First-principles data

bare W(110), reaction MoO2Cl2 → MoOCl2* + O* at a full inhibitor layer of ethanol (bound by EtOH → C2H5O* + ½ H2; 6.7 per nm²), less one molecule per cell,, 1.48 nm² cell, gas at 10 Pa by transition-state theory on optB88-vdW//r2SCAN+rVV10 (remark: not checked against measurements; from a constrained structure, not a true saddle; other bonds change too; the reference layer relaxed to a lower form; the top may be a constrained point on the way into the layer; the top of the way in, as none of the reaction's own was located; with estimated vibrations) → log10 of the reverse rate constant in s⁻¹ at 400 °C -5.8
bare Cu(100) slab, reaction HfCp(NMe2)3 → C11H22HfN3* + H* (by C-H scission; HfCp(NMe2)3 = (cyclopentadienyl)tris(dimethylamido)hafnium), at a gas pressure of 10 Pa, in a 1.01 nm² simulation cell by transition-state theory on r2SCAN+rVV10 (remark: this method missed its lab check on sticking probabilities; crowded by its periodic images) → log10 of the reverse rate constant in s⁻¹ at 250 °C 5.5, log10 of the fraction of impinging molecules that react at 250 °C -1.5
clean TiN(100) surface, reaction [C4H9S]* + InMe3 → Me* + [C4H9S]InMe2 (InMe3 = trimethylindium) at a full inhibitor layer of butanethiol (bound by BuSH → C4H9S* + ½ H2; 5.6 per nm²), less one molecule per cell,, at a gas pressure of 10 Pa, in a 1.78 nm² simulation cell by transition-state theory on rev-vdW-DF2//r2SCAN+rVV10 (remark: not checked against measurements; from a constrained structure, not a true saddle; in the adsorbed product the ligand only bridges to the surface; the products lie above the transition state; the reference layer relaxed to a lower form; the top may be a constrained point on the way into the layer; with estimated vibrations) → log10 of the reverse rate constant in s⁻¹ at 250 °C 11.9
non-crystalline HfO2 with 6.7 surface OH groups per square nanometer, reaction Hf(NMe2)4 → HfC8H24N4(H)* (in which the surface's O-H bond parts, with what it took from the surface in brackets; Hf(NMe2)4 = tetrakis(dimethylamido)hafnium) at a full inhibitor layer of p-toluidine (bound by toluidine + OH* → C7H8N* + H2O; 4.2 per nm²), at a gas pressure of 10 Pa, in a 1.19 nm² simulation cell by transition-state theory on r2SCAN+rVV10 (remark: not checked against measurements; a higher saddle may lie on the way; a product has no bond to the surface, and might desorb; one patch of a glass that a learned potential made; other bonds change too; with estimated vibrations) → log10 of the reverse rate constant in s⁻¹ at 250 °C -1.3
bare Co(0001) slab, reaction Mo(PhEt)2 → C16H19Mo* + H* (by C-H scission; Mo(PhEt)2 = bis(ethylbenzene)molybdenum), at a gas pressure of 10 Pa, in a 1.47 nm² simulation cell by transition-state theory on rev-vdW-DF2//r2SCAN+rVV10 (remark: this method missed its lab check on sticking probabilities; a higher saddle may lie on the way; a lower path may exist; with estimated vibrations) → log10 of the reverse rate constant in s⁻¹ at 250 °C 5.5
bare Mo(110) slab, reaction MoF6 → MoF5* + F* at a full inhibitor layer of 3-hexyne (bound by hexyne → C6H9* + ½ H2; 3.3 per nm²), at a gas pressure of 10 Pa, in a 1.54 nm² simulation cell by transition-state theory on rev-vdW-DF2//r2SCAN+rVV10 (remark: not checked against measurements; from a constrained structure, not a true saddle; the rate leaves out the wait in a deeper state, so may be far too fast; the top may be a constrained point on the way into the layer; with estimated vibrations) → log10 of the reverse rate constant in s⁻¹ at 400 °C 2.6